First-principles data

rigid-ion Morse (force field) predicts that Ni₂SiO₄ spinel ((111) biaxial strain, ε = +1.5%) has a strain energy of 5.075 meV per atom and a half-trace of the in-plane stress tensor (compression negative) of 5.589 GPa.
r²SCAN predicts that Sr₃Ca₃GeS₈ (R3̄m, #166) (remark: without LO-TO splitting) has a top zone-centre optical mode of 282 cm^-1.
r²SCAN gives KAlSbH (R3m, #160) an average ε∞ of 6.072, a direction-averaged n(0) of 2.464 and an extraordinary minus ordinary refractive index of -0.625.
PBEsol gives CaTa2O6 (P4/mmm) (remark: doubtful) a directionally averaged hole effective mass (harmonic mean) of 1.452 m0.
r2SCAN+rVV10 gives AlBN₂ (Pm, #6) ((100) biaxial strain, ε = +3.6%) a lowest optical-branch frequency at the BZ center (negative for an imaginary mode) of 281.0 cm^-1.
SevenNet-l3i5 (machine-learned potential) gives SnGe₄SSe₄ (R3m, #160) (uniaxial strain ∥ [0001]: -1%) a volume per atom of 24 Å³/atom.
TASK predicts that CaIn₃Al (I4mm, #107) (at a pressure of 2 GPa) has a calculated energy band gap of 0.0 eV.
PBEsol gives YTi₂ (R3̄m, #166) (lattice fixed to that of YSc₂) a calculated energy band gap of 0.0 eV.
HSE06 gives Cs3KH4 (Cmmm) a calculated energy band gap of 3.1 eV.
HSE06 gives ScHfCu₂ (I4/mmm, #139) a calculated energy band gap of 0.0 eV.
r²SCAN predicts that Zn₄SeSPo₂ (I4̄, #82) (uniaxial strain ∥ [110]: +3%) has a lowest optical-branch frequency at the BZ center (negative for an imaginary mode) of 53.12 cm^-1.
MACE-MPA-0 (machine-learned potential) predicts that CuCdAlS3 (Cm) (+2% biaxial strain in the (001) plane) (remark: without LO-TO splitting) has a top zone-centre optical mode of 428 cm^-1.
RPA@r2SCAN gives TiGeO₄ (Cmmm, #65) a total energy with respect to the I4̄m2 structure of -55.02 meV per atom.
r²SCAN predicts that PbSbO₂I (Cmcm, #63) has a formation energy of -1.3 eV atom⁻¹.
Experiment gives unstrained MgTiO3 (geikielite (hexagonal), R-3) a refractive index of 2.19 (mean index). HSE06+BSE gives LiNbO3-type MgTiO3 (R3c) (-1.5% uniaxial strain along [0001], other dimensions held) a lowest direct exciton binding energy of 0.838 eV, a first bright exciton energy EX of 4.509 eV and a real part of the complex refractive index at 589 nm with excitonic effects of 2.306.
PET-OMat-S (machine-learned potential) predicts that CaZnBr₂ (R3̄m, #166) has a volume per atom of 40 Å³/atom.